Formula	Space group	Theory	Remark	Formation energy [eV per atom]
V2Hf3O10	R-3m	DFT (PBEsol)	-	-2.99
Mg3BaGe8O20	Pm	DFT (PBEsol)	-	-2.02
A15 V3Pb	Pm-3n	rSCAN	doubtful: it includes the strain energy of another functional's geometry	0.19
Cu4Ni3Co	R3m	DFT (PBEsol)	-	0.05
HfZrSeO5	Pm	rev-vdW-DF2	-	-2.52
SrRh6Sn3As	P-6m2	PET-OMAD-S (machine-learned potential)	-	-0.54
Pt9Nb2Mg	P4/mmm	SevenNet-l3i5 (machine-learned potential)	-	-0.64
PtTaSSe3	P3m1	DFT (PBEsol)	doubtful: it includes the strain energy of another functional's geometry	-0.63
Ga2Ni3Co3Nb4	Pm	DFT (PBEsol)	-	-0.33
Sn2Ba4SO7	C2/m	r2SCAN meta-GGA	-	-2.36
Al2LiIO6	R3	r2SCAN meta-GGA	-	-2.10
ordered CdMo0.5W0.5O4	I-4	HSE06 hybrid DFT	-	-1.80